Computed values

Task: estimate the r2SCAN+rVV10 result for glassy Hf–Zr–Nb–Al–O (12 at.% Hf, 8.6 at.% Zr, 6.6 at.% Nb, 6 at.% Al and 66.8 at.% O) (remark: a learned potential made the glass).
Answer: density 6.495 g/cm³, Young's modulus 129 GPa, mean coordination of the cations 6.08, mean bond length 2.054 Å and formation energy -3.43 eV/atom

Task: estimate the r2SCAN+rVV10 result for glassy Hf–Si–La–O (18.6 at.% Hf, 12.2 at.% Si, 3 at.% La and 66.2 at.% O) (remark: a learned potential made the glass).
Answer: density 6.464 g/cm³, Young's modulus 95.8 GPa, mean coordination of the cations 5.41, mean bond length 2.022 Å and formation energy -3.43 eV/atom

Task: estimate the r2SCAN+rVV10 result for amorphous Ta65Hf35 oxide (remark: a learned potential made the glass).
Answer: density 8.003 g/cm³, Young's modulus 105 GPa, mean coordination of the cations 5.95, mean bond length 2.020 Å and formation energy -3.24 eV/atom

Q: What does r²SCAN give for melt-quenched amorphous FeCoZrHf (atomic ratio Fe:Co:Zr:Hf = 47:25:18:10) (remark: a learned potential made the glass)?
A: The density is 8.661 g/cm³, the mean coordination is 12.4, the mean bond length is 2.739 Å and the formation energy is -0.0184 eV/atom.

Task: estimate the r2SCAN+rVV10 result for glassy In–Si–O (33 at.% In, 5.8 at.% Si and 61.2 at.% O) (remark: a learned potential made the glass).
Answer: density 6.212 g/cm³, Young's modulus 105 GPa, mean coordination of the cations 5.42, mean bond length 2.102 Å and formation energy -1.99 eV/atom

Q: What does r2SCAN+rVV10 give for glassy Hf–Al–Sc–O (24.6 at.% Hf, 6.3 at.% Al, 4.2 at.% Sc and 64.9 at.% O) (remark: a learned potential made the glass)?
A: The density is 8.100 g/cm³, the Young's modulus is 154 GPa, the mean coordination of the cations is 6.14, the mean bond length is 2.069 Å and the formation energy is -3.66 eV/atom.

Q: What does r2SCAN+rVV10 give for glassy AsTe9 (remark: a learned potential made the glass)?
A: The density is 5.656 g/cm³, the Young's modulus is 19.0 GPa, the mean coordination is 2.32 and the formation energy is 0.127 eV/atom.

Q: What does r2SCAN+rVV10 give for glassy GaGeAsSe (atomic ratio Ga:Ge:As:Se = 18:25:14:43) (remark: a learned potential made the glass)?
A: The density is 4.859 g/cm³, the Young's modulus is 38.2 GPa, the mean coordination is 3.18, the mean bond length is 2.467 Å and the formation energy is -0.264 eV/atom.

Task: estimate the r2SCAN+rVV10 result for glassy In–Mg–Zn–O (26.5 at.% In, 8.7 at.% Mg, 8.2 at.% Zn and 56.6 at.% O) (remark: a learned potential made the glass).
Answer: density 6.026 g/cm³, Young's modulus 111 GPa, mean coordination of the cations 5.13, mean bond length 2.106 Å and formation energy -1.92 eV/atom

Q: What does r2SCAN+rVV10 give for glassy In–Sn–Al–Si–O (14 at.% In, 8.9 at.% Sn, 7.8 at.% Al, 6.3 at.% Si and 63 at.% O) (remark: a learned potential made the glass)?
A: The density is 5.305 g/cm³, the Young's modulus is 111 GPa, the mean coordination of the cations is 5.22, the mean bond length is 1.998 Å and the formation energy is -2.26 eV/atom.

Q: What does r2SCAN+rVV10 give for glassy GeSbTeSe (atomic ratio Ge:Sb:Te:Se = 8:29:10:53) (remark: a learned potential made the glass)?
A: The density is 5.064 g/cm³, the Young's modulus is 18.7 GPa, the mean coordination is 2.58, the mean bond length is 2.610 Å and the formation energy is -0.165 eV/atom.

Q: What does r2SCAN+rVV10 give for glassy SiTeSe (atomic ratio Si:Te:Se = 40:8:52) (remark: a learned potential made the glass)?
A: The density is 3.335 g/cm³, the Young's modulus is 17.1 GPa, the mean coordination is 2.80, the mean bond length is 2.330 Å and the formation energy is -0.287 eV/atom.

Q: What does r2SCAN+rVV10 give for glassy Al–Hf–Si–O–N (35.7 at.% Al, 4.3 at.% Hf, 3 at.% Si, 34.8 at.% O and 22.2 at.% N) (remark: a learned potential made the glass)?
A: The density is 3.979 g/cm³, the Young's modulus is 178 GPa, the mean coordination of the cations is 4.41, the mean bond length is 1.872 Å and the formation energy is -2.45 eV/atom.

Q: What does r2SCAN+rVV10 give for glassy InSiTe (atomic ratio In:Si:Te = 12:35:53) (remark: a learned potential made the glass)?
A: The density is 4.561 g/cm³, the Young's modulus is 24.0 GPa, the mean coordination is 2.95, the mean bond length is 2.589 Å and the formation energy is -0.0493 eV/atom.

Q: What does r2SCAN+rVV10 give for amorphous Zr86Bi9Ti5 oxide (remark: a learned potential made the glass)?
A: The density is 5.765 g/cm³, the Young's modulus is 124 GPa, the mean coordination of the cations is 6.40, the mean bond length is 2.136 Å and the formation energy is -3.47 eV/atom.

Q: What does r2SCAN+rVV10 give for glassy GeAsTeS (atomic ratio Ge:As:Te:S = 47:15:29:9) (remark: a learned potential made the glass)?
A: The density is 5.161 g/cm³, the Young's modulus is 34.6 GPa, the mean coordination is 3.10, the mean bond length is 2.570 Å and the formation energy is 0.0430 eV/atom.